Simulation summary

Compound; Symmetry; Case; Method; Remark; Surface energy per unit area [J/m²]
(11-20) rhombohedral Y2GaTe surface; R-3m, no. 166; 10.1 Å thick; TM; doubtful: it includes the strain energy of another functional's geometry; 1.22
BaAgBi; P-6m2; (11-20) surface, 9.7 Å film; r2SCAN meta-GGA; -; 0.64
(11-20) rhombohedral Pb2CdSnTe4 surface; R3m, no. 160; 8.9 Å thick; HSE06 hybrid DFT; -; 0.14
KNa2VSe4; I-42m; (100) surface, 3.7 Å film; PET-OMAD-S (machine-learned potential); -; 0.25
LaAgPb; P63mc; (11-20) surface, 4.9 Å film; SOGGA; doubtful: it includes the strain energy of another functional's geometry; 1.03
La2Ni2Ga; C2/c; (010) surface, 8.2 Å film; MACE-MPA-0 (machine-learned potential); -; 0.99
(010) monoclinic ordered NaCl0.8Br0.2 surface; C2/m, no. 12; 6.0 Å thick; PBEsol+D3(BJ); doubtful: it includes the strain energy of another functional's geometry; 0.52
(110) cubic ScRhPtZn surface; F-43m, no. 216; 8.8 Å thick; PET-MAD-S 1.6 (machine-learned potential); -; 1.58